crystal  space group  case  theory  computed energy band gap [eV]
Sc4Au6CuPd  I4mm  -  HSEsol  0.00
rhombohedral MgZn₄S₄Se  #160  constrained to the CdZn₄S₄Se lattice  DFT-HSE06  2.81
monoclinic SnSi₄O₉  #5  -  DFT-PBEsol  3.39
monoclinic MgCdSnSeS₂  #8  -  DFT-HSE06  0.97